DFT results

Within r2SCAN+rVV10, SiH2(NHtBu)2 adsorbed on bare monoclinic ZrO2(-111) (adsorbed without dissociation, 0.75/nm²) is found to have a largest change in C–N bond distance upon adsorption of 0.037 Å.
SiMe2(NMe2)2 adsorbed on bare cubic TaN(100), distorted (adsorbed without dissociation, 0.65/nm²) was studied in r2SCAN+rVV10 (remark: partly dissociated, with a bond stretched by over 18%; the thin slab distorts; the surface is metastable, as it has a lower form), where its largest change in C–N bond distance upon adsorption equals 0.029 Å.